Calculated properties

Calculations on the reaction CH3OH* → CH3O* + H* on Ir(111) precovered with 13.6 F per nm² (1.03 nm² cell) with harmonic transition-state theory on optB88-vdW//rev-vdW-DF2 (remark: the same calculation in rev-vdW-DF2 missed its lab check on clean surfaces' barriers; any barrier to entering the layer is left out) yield a log10 of the probability of reaction per impinging gas molecule at 300 °C, provided the layer does not block it of -0.3.
With harmonic transition-state theory on RPBE//rev-vdW-DF2, we obtain for the reaction Rh(EtCp)(chd)* → Rh(cyclo[C(CHCH3)CHCHCHCH])(chd)* + H* on Rh(111) precovered with 10.2 H per nm² (1.57 nm² cell, chd: 1,3-cyclohexadiene) (remark: any barrier to entering the layer is left out; may be too fast, as any rise to the separated fragments isn't counted) a log10 of the probability of reaction per impinging gas molecule at 300 °C, provided the layer does not block it of -15.8.
Calculations on Si2H6* dissociation to SiH3SiH2* + H* on Cl/Mo(110) with 8.9 Cl atoms/nm² (slab cell with a surface area of 1.12 nm²) with harmonic transition-state theory on r2SCAN+rVV10//rev-vdW-DF2 (remark: the same calculation in rev-vdW-DF2 missed its lab check on clean surfaces' barriers; the layer rearranges into a higher form than its reference, and a lower one may exist; the barrier may be far too high, as the top wasn't joined to the reactant; getting through the layer probably has a higher barrier; no saddle, as the path falls straight to the products) yield a log10 of the probability of reaction per impinging gas molecule at 300 °C, provided the layer does not block it of -6.2.
With harmonic transition-state theory on rev-vdW-DF2, we obtain for the reaction O2* → 2 O* on Ru(0001) precovered with 2.0 tmm per nm² (1.02 nm² cell, tmm: trimethylenemethane) (remark: this method missed its lab check on clean surfaces' barriers; any barrier to entering the layer is left out; no saddle, as the path falls straight to the products) a log10 of the probability of reaction per impinging gas molecule at 300 °C, provided the layer does not block it of 0.0.
Calculations on I atom transfer from adsorbed SiI2 to the Si-terminated (112) surface of tetragonal MoSi2, leaving SiI* with harmonic transition-state theory on RPBE//rev-vdW-DF2 yield a log10 of the probability of reaction per surface impingement from the gas at 300 °C of 0.0.